Crystal; Symmetry; Case; Functional; Remark; Result
HgFe2O4 (mercury ferrite); Fd-3m, #227; temperature: 300, grain: 50; r²SCAN+U; without scattering by spins; "lattice thermal conductivity in its best direction at 300 K by the Boltzmann equation in r2SCAN+U 3.64 W/(m K); mean lattice thermal conductivity with one isotope of each element at 300 K by the Boltzmann equation in r2SCAN+U 3.65 W/(m K); lattice thermal conductivity along a at 300 K by the Boltzmann equation in r2SCAN+U 3.64 W/(m K); lattice thermal conductivity along b at 300 K by the Boltzmann equation in r2SCAN+U 3.64 W/(m K); lattice thermal conductivity along c at 300 K by the Boltzmann equation in r2SCAN+U 3.64 W/(m K)"
Cu4MgNb2Te8; P-4m2, #115; -; strained cells' stresses (r²SCAN); -; longitudinal modulus, as AMSET was given it 30 GPa
AlTi7N8; Fm-3m, #225; -; r2SCAN; -; "shear modulus 195 GPa; Young's modulus 478 GPa"
LiAlSe2 (lithium aluminum selenide); I-42d, #122; temperature: 300; r²SCAN+rVV10; -; lattice thermal conductivity along c at 300 K by the Boltzmann equation in r2SCAN 14.32 W/(m K)
Ti4RhN2; I4/mmm, #139; -; PBEsol; -; net magnetic moment 0.00 μB per atom
TmCuMgS3; R3m, #160; -; HSE06; 4f levels left out; "computed least direct gap 3.16 eV; computed band gap with spin-orbit coupling 2.46 eV"
Ti4NbC3N2; R-3m, #166; -; r2SCAN; -; volume 10.1 Å³ per atom
γ-tristrontium tungstate; -; -; r²SCANh; without LO-TO splitting; highest zone-center phonon frequency 852 cm⁻¹